First-principles data

Q: What does DFT-r2SCAN give for C2Ge2Si3 [R3m, rhombohedral]?
A: The lowest Γ-point phonon frequency excluding acoustic modes (imaginary reported as negative) is 59.03 cm-1.

Q: What does AM05 give for AgCa3CuMg [I4/mmm, tetragonal]?
A: The density of states within about 0.4 eV of the Fermi energy is 0.728 states/eV per atom.